DFT results

r²SCAN+rVV10 predicts that triclinic C1 Hf1 O4 (space group P$\bar{1}$) has a calculated band-gap energy of 4.69 eV.
r²SCAN+rVV10 gives Ni3As2 (space group Cmcm) a calculated band-gap energy of 0.00 eV.
r²SCAN+rVV10 gives tetragonal Au5 Mo1 P4 (space group P4/mmm) a calculated band-gap energy of 0.00 eV.
r²SCAN+rVV10 predicts that trigonal As2 Bi1 Mg3 P1 (space group P3m1) has a calculated band-gap energy of 0.00 eV.
HSE06 gives LiLa2YHfTiO9 (space group P-1) a calculated band-gap energy of 5.21 eV.
GW (G0W0 from r²SCAN) gives monoclinic Ag4 Cs1 K1 Se1 Te2 (space group C2/m) (start: r²SCAN) a calculated band-gap energy of 0.69 eV.
r2SCAN predicts that Ir2O3 (space group Pm) has a calculated band-gap energy of 0.00 eV.
r2SCAN gives monoclinic Cu5 O4 Sc1 (space group Pc) a calculated band-gap energy of 0.00 eV.
r²SCAN+rVV10 predicts that trigonal S7 Si3 (space group P$\bar{3}$m1) has a calculated band-gap energy of 1.78 eV.
DD-r²SCANH with spin-orbit coupling predicts that tetragonal Ge1 In2 Te4 (space group I$\bar{4}$) has a calculated band-gap energy of 1.07 eV.
HSE06 gives Ag2SeO4 (space group Fddd) a calculated band-gap energy of 2.39 eV.
r²SCAN+U+rVV10 predicts that orthorhombic C3 Cr1 O6 (space group Cmcm) has a calculated band-gap energy of 2.22 eV.
r2SCAN gives Ba2ScCrN4 (space group P-1) a calculated band-gap energy of 0.00 eV.
r²SCAN+rVV10 gives MnCoIrSi (space group F-43m) a calculated band-gap energy of 0.00 eV.
PBEsol predicts that Ni8Pt3Zn (space group P4/mmm) has a calculated band-gap energy of 0.00 eV.
GW (G0W0 from r²SCAN) gives triclinic F15 H2 N1 O1 Rb4 Ti2 (space group P1) (start: r²SCAN) a calculated band-gap energy of 7.15 eV.
r²SCAN+rVV10 predicts that tetragonal Al4 Fe2 Ni1 Pd1 (space group P4/mmm) has a calculated band-gap energy of 0.00 eV.
r²SCAN+U+rVV10 predicts that CuFe5O8 (space group F-43m) has a calculated band-gap energy of 0.53 eV.
HSE06 gives Li6Al3TaF20 (space group Cmm2) a calculated band-gap energy of 4.02 eV.
r2SCAN predicts that tetragonal N1 Sc1 Zr1 (space group P4/mmm) has a calculated band-gap energy of 0.00 eV.
r2SCAN gives orthorhombic Ga2 Hf1 In1 (space group Cmcm) a calculated band-gap energy of 0.00 eV.
r2SCAN gives Y16O21(O2)3 (space group R3) (no spin) a calculated band-gap energy of 4.41 eV.
HSE06 with spin-orbit coupling gives TlAgPb2Te2 (space group P3m1) a calculated band-gap energy of 0.44 eV.
r2SCAN predicts that orthorhombic Ag1 Al1 S4 Sn1 (space group Imma) has a calculated band-gap energy of 0.87 eV.